Simulation summary

compound, symmetry, method, remark, result
PdCd, #123, PBEsol, -, resistivity from phonons at 300 K (in the basal plane) 4.159 μΩ cm; resistivity from phonons at 300 K (along c) 2.113 μΩ cm; electron-phonon coupling constant λ 0.129; electrons' mean free path at 300 K 39.11 nm
MnPdPt2O6, #65, PBEsol, not the ground state, formation energy -0.8 eV/atom
TiNi4, I4/m, MACE-MPA-0 (machine-learned potential), -, shear modulus (Hill average) 69.53 GPa; Young's modulus (Hill average) 183.6 GPa; elastic constant C11 240.7 GPa; elastic constant C12 127.6 GPa; elastic constant C13 138.2 GPa; elastic constant C33 242.3 GPa
Zr3VC4, #65, r²SCAN+SOC, -, volume 12 Å³/atom
SnPbTe2, #166, MS1, -, calculated smallest direct gap 0.306 eV
ordered AlAs0.8Sb0.2, #82, BLYP, -, hole mass (harmonic mean over directions) 0.243 m_e
Hf2TiGeC4, #156, PBEsol, -, bulk modulus 160 GPa
KRbLi2Cd2O4, Cm, vdW-DF-cx, doubtful: it includes the strain energy of another functional's geometry, formation energy -1.4 eV/atom
AgBiF4, #123, r²SCAN+D3(BJ), -, calculated smallest direct gap 2.430 eV
La4PAsSb2, P2/m, r²SCAN+D3(BJ)-ATM+SOC, -, density of states within about 0.2 eV of the Fermi level 0.085 states/eV per atom
Ca2MgSe3, #164, r2SCAN, without LO-TO splitting, highest zone-center phonon frequency 290 cm-1
ordered Ba0.5Ca0.5O, #123, HSE12, without LO-TO splitting, highest zone-center phonon frequency 362 cm-1